Q: What does r²SCAN+rVV10 give for the scandium tantalum niobium oxide Sc₂TaNbO₈ (space group #82)?
A: The E_form is -3.44 eV atom⁻¹.

Task: estimate the PBE+U result for the barium cadmium chromium oxide BaCd₂Cr₆O₁₂ (space group #174).
Answer: largest atomic spin magnetic moment 2.980 μ_B

Task: estimate the PET-OMAD-S (machine-learned potential) result for the lead tin sulfide PbSn₄S₅ (space group #139).
Answer: B0 60 GPa

Experiment gives MgO (rock-salt, Fm-3m) a band gap of 7.8 eV (approximate).
Task: estimate the GW (G₀W₀@LDA) result for B3 magnesia.
Answer: calculated Eg (direct) 6.131 eV

Task: estimate the r²SCAN result for Al₆P₂NAs₃ (space group #157).
Answer: calculated bandgap energy 1.19 eV

Q: What does PBE give for intermetallic CaFeZn (space group #26)?
A: The lattice parameter a is 3.788 Å, the cell parameter along the b axis is 8.775 Å and the c is 7.522 Å.

Q: What does LDA give for Ge5Sn3 (space group Pmm2)?
A: The volume is 25.8 Å³ per atom.

Task: estimate the LAK result for intermetallic ThZn₂ (space group #191).
Answer: electronic density of states near the Fermi level (within about 0.2 eV) 1.020 states/eV per atom